r²SCAN+rVV10 gives dichlorodimethylsilane adsorbed on amorphous SiO<sub>2</sub> with 4.1×10¹⁴ OH/cm² (1.45 nm² periodic slab model) (remark: one patch of a glass that a learned potential made; the slab has a lower form) an adsorption-induced change in cell dipole moment, positive with the positive end outward of 0.04 e Å, a ZPE correction to the adsorption energy of 0.01 eV and a molar entropy of adsorption (harmonic) at 250 °C and 1 bar of -157 J/(mol K). r²SCAN+rVV10 gives butanoic acid adsorbed on amorphous HfO<sub>2</sub> with 6.7×10¹⁴ OH/cm² (1.19 nm² periodic slab model) (remark: one patch of a glass that a learned potential made) an adsorption-induced change in cell dipole moment, positive with the positive end outward of 0.10 e Å, a ZPE correction to the adsorption energy of 0.02 eV and a molar entropy of adsorption (harmonic) at 250 °C and 1 bar of -197 J/(mol K). r²SCAN+rVV10 predicts that trimethoxy(phenyl)silane adsorbed on pristine TiN(100) (1.16 nm² periodic slab model) (remark: crowded by its periodic images) has an adsorption-induced change in cell dipole moment, positive with the positive end outward of 0.22 e Å, a work function change upon adsorption of -0.38 eV, a ZPE correction to the adsorption energy of 0.05 eV and a molar entropy of adsorption (harmonic) at 250 °C and 1 bar of -283 J/(mol K). r²SCAN+rVV10 gives H2 adsorbed on a full inhibitor layer of acetylacetone (enol) (bound by Hacac + NH2* → C5H7O2* + NH3; 3.4 per nm²) on a-Si<sub>3</sub>N<sub>4</sub> with 4.3 NH<sub>2</sub>/nm² and 4.3 NH/nm² (1.16 nm² periodic slab model) (remark: one patch of a glass that a learned potential made; the slab has a lower form) an adsorption-induced change in cell dipole moment, positive with the positive end outward of -0.01 e Å, a ZPE correction to the adsorption energy of 0.06 eV and a molar entropy of adsorption (harmonic) at 250 °C and 1 bar of -73 J/(mol K). r²SCAN+rVV10 gives H2 adsorbed on amorphous Al2O3 with 7.2 OH per nm², carrying the product of O-H* + WF6 → O-WF5* + HF (1.11 nm² cell) (remark: one patch of a glass that a learned potential made; the precursor's own reaction is doubtful; the slab has a lower form) an adsorption-induced change in cell dipole moment, positive with the positive end outward of 0.01 e Å, a ZPE correction to the adsorption energy of 0.08 eV and a molar entropy of adsorption (harmonic) at 250 °C and 1 bar of -91 J/(mol K). r²SCAN+rVV10 predicts that MoOF4 adsorbed on bare Ru(0001) (1.01 nm² cell) (remark: the adsorbed molecule has a nearly broken bond) has an adsorption-induced change in cell dipole moment, positive with the positive end outward of -0.46 e Å, a work function change upon adsorption of 0.78 eV, a ZPE correction to the adsorption energy of -0.01 eV and a molar entropy of adsorption (harmonic) at 250 °C and 1 bar of -184 J/(mol K). r²SCAN+rVV10 gives ethanol adsorbed on amorphous TiO<sub>2</sub> with 4.1×10¹⁴ OH/cm² (1.46 nm² periodic slab model) (remark: one patch of a glass that a learned potential made) an adsorption-induced change in cell dipole moment, positive with the positive end outward of 0.46 e Å, a ZPE correction to the adsorption energy of 0.08 eV and a molar entropy of adsorption (harmonic) at 250 °C and 1 bar of -179 J/(mol K). r²SCAN+rVV10 gives H2 adsorbed on Si(100)-(2×1), with one H on each dimer atom, carrying the product of Si-H* + MoCl5 → Si-MoCl4* + HCl (1.18 nm² periodic slab model) an adsorption-induced change in cell dipole moment, positive with the positive end outward of 0.01 e Å, a ZPE correction to the adsorption energy of 0.03 eV and a molar entropy of adsorption (harmonic) at 250 °C and 1 bar of -52 J/(mol K).